DFT results

DFT-LDA gives the anatase phase of TiO2 ((001)-oriented film under -1% biaxial strain, space group I41/amd) (remark: not checked against measurements) a strain energy relative to the stress-free cell of 6.1 meV per formula unit and a mean in-plane stress (positive if tensile) of -2.9 GPa. DFT-LDA predicts that the anatase phase of TiO2 ((001) thin film commensurately strained to SrVO3, film space group I41/amd) (remark: not checked against measurements) has a strain energy relative to the stress-free cell of 5.2 meV per formula unit, a mean in-plane stress (positive if tensile) of 2.8 GPa and an imposed biaxial strain (positive if tensile) of 0.91 %. DFT-LDA predicts that rock-salt MgO with 2 Be for Mg in 16 formula units (one quasi-random cell, (111) film at +1% biaxial strain, space group P1) (remark: not checked against measurements) has a strain energy relative to the stress-free cell of 3.9 meV per formula unit and a mean in-plane stress (positive if tensile) of 3.5 GPa. r2SCAN+rVV10 gives (Al, H) co-doped rutile TiO2 (1 Ti-site Al and 1 interstitial H in 8 f.u.) (film orientation: (110), in-plane lattice: clamped to IrO2, space group: P1, configuration: lowest in energy found) (remark: not checked against measurements) a strain energy relative to the stress-free cell of 151.3 meV per formula unit, a mean in-plane stress (positive if tensile) of 7.7 GPa, a strain imposed on the film's plane through the basal lattice constant (positive if tensile) of -2.29 % and a strain imposed on the film's plane through lattice constant c (positive if tensile) of 7.42 %.